[HSE06@PBE] Bi₂Sb₂STe₅, ultrathin sheet (remark: doubtful): conduction band minimum below the vacuum level = 4.50 eV
[rev-vdW-DF2] GeSb₂S₄, ultrathin sheet, in-plane strain: +0.5%, biaxial (remark: doubtful): conduction band minimum below the vacuum level = 6.18 eV
[PBE] InS, sheet, +0.8% uniaxial strain in its plane, at right angles to a shortest lattice vector: conduction band minimum below the vacuum level = 4.68 eV
[PBE] ScSbTe₃, ultrathin sheet (remark: doubtful: the k-points may have missed a band edge, or a crossing of bands): conduction band minimum below the vacuum level = 3.13 eV